Formula  Symmetry  Functional  Magnetization M [μB/atom]
Mn2 Ti1 V6  C2/m, no. 12  r²SCAN  0.00
ordered Mn2In2Se2.5S2.5  Cm, no. 8  r²SCAN+rVV10  0.00